DFT results

We ran HSE06 on SnPbMg₂Se₂Te₂ [P3m1] (superlattice with 2/2 periodicity) and found that its heat of formation is -0.75 eV/atom.
When LiYbAg₂Sb₂ [P3̄m1] is calculated with r²SCAN (remark: doubtful), the heat of formation is -0.57 eV/atom.